Simulation summary

1. orthorhombic Lu5Ga3O (No. 69), neutral vacant gallium site (9-fold site), 36 atoms per supercell: PBEsol density of states within about 0.4 eV of the Fermi level 0.611 states/eV per atom
2. half-Heusler ZrNiGe (No. 216): HSEsol+SOC calculated band gap 0.83 eV
3. AuAg4Sn, (010) slab, about 9 Å thick, orientation given in the ordered crystal's axes, with indium in place of the outermost tin: PBEsol work function 4.26 eV
4. monoclinic SnSiGe2 (No. 8), neutral tin-on-silicon antisite defect (site 2 of 4), 32 atoms per supercell: HSE06 calculated widest gap near the Fermi level 0.590 eV, calculated gap between filled and empty levels 0.590 eV
5. Pd4Cu3Sn2 (C2/m), neutral Sn-on-Cu antisite (next to 8 Pd and 4 Sn), 36-atom cell, from the pure elements: HSE06 (remark: doubtful: it includes the strain energy of another functional's geometry) formation energy 0.71 eV
6. monoclinic ScBiSe3 (No. 11), (010)-oriented surface, 7.9 Å thin film: BEEF-vdW calculated band gap 1.42 eV
7. trigonal AgZnGa (No. 156): r2SCAN bulk modulus 86 GPa
8. CoNi2Se4 (C2/m), (010) surface, 3.6 Å film: PBEsol surface energy 0.47 J/m²
9. hexagonal Hf2CSe (No. 194), (11-20)-oriented surface, 5.1 Å thin film: HSEsol work function 3.73 eV
10. SnGe2Si9 (Cm), Pb substituting for Sn, 1 in 4: r2SCAN lattice constant a 17.22 Å, lattice constant b 3.939 Å, lattice constant c 7.881 Å, mean distance from the doped site to its 4 nearest neighbours 2.591 Å, change in volume per atom 0.302 %
11. NiAs-type MgTe (No. 194): HSE06 calculated widest gap near the Fermi level 1.499 eV, calculated gap between filled and empty levels 1.499 eV; vs measured: MgTe (phase not stated): band gap = 3.6 eV
12. cubic LiScPdSn (No. 216), (110)-oriented surface, 4.6 Å thin film: HISS+SOC calculated smallest direct gap 0.328 eV
13. tetragonal Ti3MoNi2 (No. 123): HSE06 (remark: doubtful: it includes the strain energy of another functional's geometry) formation energy -0.25 eV per atom
14. tetragonal Ir2RhGa4 (No. 139): r2SCAN lattice constant a 6.045 Å, lattice constant c 5.814 Å
15. cubic Ce4Rh12Si (No. 229): HSE06 density of states within about 0.4 eV of the Fermi level 0.666 states/eV per atom
16. rhombohedral In3Al2N4As (No. 160): PET-MAD-S 1.6 (machine-learned potential) elastic constant C44 41.53 GPa, Poisson's ratio (Hill average) 0.333, Vickers hardness (empirical estimate) 7.138 GPa, longitudinal speed of sound in a polycrystal 5.780 km/s, transverse speed of sound in a polycrystal 2.893 km/s, elastic Debye temperature 387.0 K
17. monoclinic Ni3Si4 (No. 12), (010)-oriented surface, 7.2 Å thin film: HSE06 (remark: doubtful: it includes the strain energy of another functional's geometry) surface energy 1.85 J/m²
18. monoclinic MgLaCu2Ga2 (No. 12), neutral lanthanum-on-copper antisite defect, 24-atom supercell, referenced to the pure elements: PBEsol (remark: doubtful: it relaxed to a cell whose proportions differ from the given one's by over 8%) formation energy 1.31 eV
19. GaAlNAs (Pmn21), Sn substituting for Al, 1 in 8: rev-vdW-DF2 density of states within about 0.4 eV of the Fermi level 0.121 states/eV per atom
20. orthorhombic Pb3SeTe2 (No. 71), chlorine-on-tellurium substitution, x_Cl = 10%: r2SCAN lattice constant a 4.520 Å, lattice constant b 6.434 Å, lattice constant c 13.63 Å, mean distance from the doped site to its 6 nearest neighbours 3.278 Å, change in volume per atom -0.089 %
21. Na2TiGeO5 (P4/nmm), Sb substituting for Ge, 1 in 4: r²SCAN+D3(BJ)-ATM net spin moment of the cell 1 μB, largest spin moment on one atom 0.126 μB
22. monoclinic Rb2Se5 (No. 12), (010)-oriented surface, 8.5 Å thin film: PBEsol ionization energy 4.29 eV
23. orthorhombic Mg5La6Ag (No. 65), neutral vacant lanthanum site (14-fold site), 36 atoms per supercell: r2SCAN mean outward shift of the defect site's first shell of neighbours -0.034 Å, largest shift of a host atom 1.008 Å
24. monoclinic Ir2Bi2TeS (No. 4): M06-HF calculated band gap 5.00 eV